Within r2SCAN, monoclinic ordered InP$_{0.4}$As$_{0.6}$ [Cm] (at 1.5 GPa) is found to have a minimum optical phonon frequency ω$_{min}$ at the Γ point (imaginary modes negative) of 49.93 cm^-1.

Within PBEsol+U, tetragonal ScAgO [P4/nmm] is found to have a computed energy gap of 0.0 eV.